monoclinic zirconia (P2_1/c, #14), v(O)–Cl(O) center, charge 0, spin 1/2, on the O site with 3 Zr at a mean 2.09 Å and the O site with 3 Zr at a mean 2.09 Å, about C1 symmetry, nucleus: Zr with 6 O at 2.03 to 2.32 Å, 4.01 Å from the atom with the most spin
functional: DD-PBE0 on HSE06 geometries
remark: not checked against measurements; the sign means little, as η is near 1
quadrupole interaction constant eQV_zz/h for zirconium-91: -39.1 MHz